| Compound | Symmetry | System | Method | Remark | Result |
|---|---|---|---|---|---|
| ordered NaMnAs0.5P0.5 | P4mm, tetragonal | - | DFT (r2SCAN) | not the ground state | average DOS within approximately ±0.2 eV of the Fermi level 0.513 states/eV per atom; spin polarization ratio near the Fermi energy -25.88 %; maximum local spin moment 2.373 μB |
| VSSe | - | 2D sheet | MACE-MPA-0 (machine-learned potential) | - | average in-plane Young's modulus of the sheet 86.20 N/m |
| ordered LiCaP0.5As0.5 | Pmm2, orthorhombic | - | PET-MAD-S 1.6 (machine-learned potential) | - | volume per atom 21 Å3/atom |
| aluminium tantalate | Cmc21, orthorhombic | +3% uniaxial strain along [001], other dimensions held | PET-OMat-S (machine-learned potential) | - | strain energy 4.606 meV atom⁻¹; σ (uniaxial, tension positive) 4.023 GPa |